Simulation summary

Ti-Ru-Rh compound Ti5Ru4Rh (P4/mmm, no. 123), (110) surface plane, 4.3-Å-thick slab | PET-OMAD-S (machine-learned potential) | surface energy: 2.2 J/m2
Hf-Fe-Rh compound Hf3FeRh2 (P4/mmm, no. 123) | PBEsol (remark: without LO-TO splitting) | highest zone-center phonon frequency: 197 cm-1
Zr-Ti-In compound Zr4TiIn5 (P4/mmm, no. 123) | PBEsol | volume: 21 Å³/atom
zirconium copper germanide (ZrCuGe) (Pnma, no. 62), (001) surface plane, 14.6-Å-thick slab | PBEsol | work function: 3.5 eV
kaliochalcite (KH3Cu2S2O10), neutral vacant O site (site 4 of 4), 36-atom supercell, elemental reference states | HSE06 | formation energy: 3.0 eV
Co-Ru-Ag-Cu compound Co3RuAg6Cu6 (Pm, no. 6) | PBEsol | volume: 13 Å³/atom
Co-Al compound Co4Al13 (Pnnm, no. 58), Ga replacing Al (site 8 of 15), 1/78 substitution | HSE06 | density of states within about 0.4 eV of the Fermi level: 0.230 states/eV per atom
strontium indium tin oxide (SrIn2SnO6) (R-3, no. 148) | PBEsol | lowest optical phonon at the zone centre (negative if imaginary): 103.4 cm⁻¹
Co-Ag-Al compound Co2AgAl3 (P4/mmm, no. 123) | SevenNet-l3i5 (machine-learned potential) (remark: without LO-TO splitting) | highest zone-center phonon frequency: 331 cm-1
lanthanum bismuth oxide (LaBiO3) (R-3, no. 148), (10-11) surface plane, 10.2-Å-thick slab | HSE03 | ionization energy: 6.2 eV
PbCdBr2I2 (C2/m, no. 12), two-dimensional crystal, 1-layer slab | HSE06+D3(BJ) | theoretical smallest direct gap: 3.878 eV
InAl3P2As2 (P3m1, no. 156), Se replacing P (next to 1 Al and 3 In), 1/18 substitution | DD-r²SCANH (remark: doubtful) | net spin moment of the cell: 1 μB
strontium platinum silicide (SrPt2Si) (P6222, no. 180) | HSE12s | theoretical band gap: 0.0 eV
Mo2S2SeTe (C2/m, no. 12), two-dimensional crystal, 3-layer | r²SCAN+D3(BJ) | mean electron effective mass: 0.61 m_e
TaNbW2 (F-43m), Ti substituting for Nb, 1 in 8 | BLYP | density of states within about 0.4 eV of the Fermi level: 0.735 states/eV per atom
LaRhPdSbAs (100) (P4/nmm, no. 129), 13.4-Å-thick slab | r²SCAN+SOC | work function: 4.1 eV